Computed values

Ge5SiN8 (I-4), Bi substituting for Ge (site 2 of 2), 10% Bi / r2SCAN+rVV10 / total spin magnetic moment of the cell 0.926 Bohr magnetons / largest local magnetic moment (spin contribution) 0.142 Bohr magnetons